We ran MACE-MPA-0 (machine-learned potential) on C6Mo2Si3Ta in P3m1 and found that its formation energy is 0.0 eV per atom.
When Hf4RhZr in P4/mmm is calculated with r2SCAN-L, the formation energy is -0.3 eV per atom.
We ran DFT-PBEsol on AgAlGeSe4 in I-4 and found that its formation energy is -0.4 eV per atom.
When AlInS2 in Cm is calculated with RPA@r2SCAN, the formation energy is -1.1 eV per atom.
We ran rev-vdW-DF2 on Br3FH2Sc2 in P3m1 and found that its formation energy is -1.8 eV per atom.
We ran PET-MAD-S 1.6 (machine-learned potential) on Ba4RhAg3 in R-3m and found that its formation energy is -0.2 eV per atom.
When CeCu2P2 in I4/mmm is calculated with DFT-PBEsol, the formation energy is -0.8 eV per atom.
We ran r2SCAN+D3(BJ)-ATM on As3Ba2Pd2Pt2 in I-4m2 and found that its formation energy is -0.9 eV per atom.
When Co3Pd in Imm2 is calculated with MACE-MPA-0 (machine-learned potential), the formation energy is 0.1 eV per atom.
We ran DFT (r2SCAN) on Bi2LaMgNi2 in P-3m1 and found that its formation energy is -0.4 eV per atom.
We ran SevenNet-0 (machine-learned potential) on Ag4CoCuW2 in P4/mmm and found that its formation energy is 0.6 eV per atom.
We ran rSCAN on AgCuPbY in F-43m and found that its formation energy is -0.2 eV per atom.
When Ga3Pt4Sr2Ti in P-4m2 is calculated with DFT (r2SCAN), the formation energy is -0.9 eV per atom.
When BaO4Sr3 in Pm-3m is calculated with DFT (r2SCAN), the formation energy is -2.9 eV per atom.
When Cu3Mg4Ru in P4/mmm is calculated with LAK (remark: doubtful: it includes the strain energy of another functional's geometry), the formation energy is -0.1 eV per atom.
We ran DFT (r2SCAN) on AgCaNSr in Cmcm and found that its formation energy is -0.6 eV per atom.